DFT results

| Formula | Space group | Case | Theory | Remark | Result |
|---|---|---|---|---|---|
| enargite-type copper selenophosphate | - | - | r2SCAN meta-GGA | - | density 5.47 g/cm³; energy above competing phases -23 meV/atom; cohesive energy 3.35 eV/atom |
| cubic rubidium hexabromostannate(IV) | - | - | perturbation theory for the dielectric response (r2SCAN) | - | electronic permittivity behind the polarons 3.36 |
| Bi(CO3)(OH) | Pna21 | - | r2SCAN meta-GGA | - | formation energy -1.31 eV/atom |
| NaCaIBr2 | P-1 | - | a fit to the RPA's screening (on r2SCAN's bands) | - | inverse range of the screening 1.17 Å⁻¹ |
| Cs2Bi2O5 | P4/mmm | - | r2SCAN meta-GGA | - | width of the clear window above the lowest plasmon 0.00 eV; width of the hyperbolic range of photon energy 1.30 eV; chroma C* 6; lightness L* 45; redness a* 6; yellowness b* 2 |
| LiBiS2 | P4/nmm | - | HSE06 hybrid DFT | - | computed least direct gap 1.16 eV |
| RhIrO4 | P21/c | wavelength: 633, thickness: 200 | PBEsol, for the best-conducting or the mean polarisation | above a zero of ε1 at 1.31 eV that is too damped to count | energy of the lowest plasmon for the best-conducting or the mean polarisation 9.40 eV |
| NaCdSb | Pnma | - | optB86b-vdW | - | formation energy -0.33 eV/atom |